Simulation summary

Crystal & Space group & Case & Method & Energy relative to the P63/mmc structure [meV/atom] \\
\hline
BN & No. 42 & - & vdW-DF-cx & 1.59 \\
C & No. 166 & R-3m (form 2) before relaxation & GFN1-xTB (tight binding) & 3.43 \\